DFT results

NiPdPt2S4 in Cmmm by r2SCAN+rVV10 -> formation energy -0.47 eV per atom